Computed values

With r2SCAN, we obtain for MnCo6Al5 (Cmmm) a crystallographic density Dx of 6.58 g/cm^3, an energy above the convex hull of competing phases of 16 meV/atom, an atomisation energy per atom of 4.59 eV per atom and a N(EF) of 0.37 per eV per atom.
Calculations on NaNdMnWO6 (Pc) with HSE06 yield a crystallographic density Dx of 6.80 g/cm^3 and an energy above the convex hull of competing phases of 37 meV/atom.
With r2SCAN, we obtain for Yb3AsN (Pm-3m) a crystallographic density Dx of 9.94 g/cm^3, an atomisation energy per atom of 4.05 eV per atom and a N(EF) of 0.81 per eV per atom.
Calculations on potassium β-ferrite (KFe11O17) with r²SCAN+U yield a crystallographic density Dx of 4.22 g/cm^3 and an energy above the convex hull of competing phases of 12 meV/atom.
With r²SCAN+rVV10, we obtain for MgGeP2 (I-42d) a crystallographic density Dx of 3.01 g/cm^3, an energy above the convex hull of competing phases of 11 meV/atom and an atomisation energy per atom of 3.63 eV per atom. Experiment gives MgGeP2 (sphalerite, F-43m) a density of 2.92 g/cm³ (298 K, X-ray).
Calculations on magnesium ferrite (Cmcm) with r2SCAN yield a crystallographic density Dx of 4.91 g/cm^3, an energy above the convex hull of competing phases of 114 meV/atom and an atomisation energy per atom of 5.17 eV per atom. As measured, MgFe2O4 (spinel, Fd-3m) has a density of 4.547 g/cm³ (X-ray).
With r²SCAN+rVV10, we obtain for NaSn2O3(OH)3 (Cm) a crystallographic density Dx of 4.70 g/cm^3, an energy above the convex hull of competing phases of 44 meV/atom and an atomisation energy per atom of 4.29 eV per atom.
With r2SCAN, we obtain for KPd3GeSi (P-6m2) a crystallographic density Dx of 6.78 g/cm^3, an atomisation energy per atom of 4.10 eV per atom and a N(EF) of 0.153 per eV per atom.
With r²SCAN+U+rVV10, we obtain for CuSiO3 (P-1) a crystallographic density Dx of 4.22 g/cm^3 and an energy above the convex hull of competing phases of 39 meV/atom.
Calculations on AgOsO3 (R-3c) with r2SCAN yield a crystallographic density Dx of 10.18 g/cm^3, an energy above the convex hull of competing phases of 100 meV/atom and an atomisation energy per atom of 4.65 eV per atom.
Calculations on CsLiAl3SbTe4 (Pmm2) with optB86b-vdW yield a crystallographic density Dx of 4.38 g/cm^3 and an energy above the convex hull of competing phases of 31 meV/atom.
With r2SCAN, we obtain for CuZr2N3 (P63/mmc) a crystallographic density Dx of 6.03 g/cm^3, an energy above the convex hull of competing phases of 34 meV/atom and an atomisation energy per atom of 6.31 eV per atom.
Calculations on Mg13Cd4Al12 (I-43m) with PBEsol yield a crystallographic density Dx of 3.15 g/cm^3, an energy above the convex hull of competing phases of 57 meV/atom and a N(EF) of 0.31 per eV per atom.
With r2SCAN, we obtain for Bi3AsO6 (P-1) a crystallographic density Dx of 8.03 g/cm^3 and an atomisation energy per atom of 3.96 eV per atom.
With r2SCAN, we obtain for LaAu2HgCd8 (I41/amd) a crystallographic density Dx of 10.35 g/cm^3, an energy above the convex hull of competing phases of 35 meV/atom, an atomisation energy per atom of 1.90 eV per atom and a N(EF) of 0.28 per eV per atom.
With r2SCAN, we obtain for Mn3Zn3B (Fd-3m) a crystallographic density Dx of 6.85 g/cm^3, an energy above the convex hull of competing phases of 88 meV/atom, an atomisation energy per atom of 3.01 eV per atom and a N(EF) of 0.38 per eV per atom.
Calculations on La2MgAl2O7 (P-421m) with r2SCAN yield a crystallographic density Dx of 4.67 g/cm^3, an energy above the convex hull of competing phases of 90 meV/atom and an atomisation energy per atom of 6.47 eV per atom.
Calculations on La2Rh (Pnma) with r2SCAN yield a crystallographic density Dx of 6.41 g/cm^3, an energy above the convex hull of competing phases of 22 meV/atom, an atomisation energy per atom of 5.03 eV per atom and a N(EF) of 0.79 per eV per atom.
Calculations on LaBiO3 (R-3m) with r²SCAN+U yield a crystallographic density Dx of 7.19 g/cm^3 and an energy above the convex hull of competing phases of 49 meV/atom.
With r²SCAN+U, we obtain for ZnFe7Si4O16 (Pmn21) a crystallographic density Dx of 4.45 g/cm^3 and an energy above the convex hull of competing phases of 10 meV/atom.
With r2SCAN, we obtain for MgNi2Ga (Fm-3m) a crystallographic density Dx of 7.01 g/cm^3, an energy above the convex hull of competing phases of 42 meV/atom, an atomisation energy per atom of 3.77 eV per atom and a N(EF) of 0.56 per eV per atom.
With r²SCAN+rVV10, we obtain for CuMg2InSe4 (Cm) a crystallographic density Dx of 4.48 g/cm^3, an energy above the convex hull of competing phases of 45 meV/atom and an atomisation energy per atom of 3.61 eV per atom.
Calculations on ordered Sn0.5Ge0.5F3 (P312) with r²SCAN+rVV10 yield a crystallographic density Dx of 4.40 g/cm^3, an energy above the convex hull of competing phases of 148 meV/atom and an atomisation energy per atom of 4.09 eV per atom.
With r2SCAN, we obtain for Ti2NbC2 (C2/c) a crystallographic density Dx of 5.63 g/cm^3, an energy above the convex hull of competing phases of 62 meV/atom, an atomisation energy per atom of 6.98 eV per atom and a N(EF) of 0.45 per eV per atom.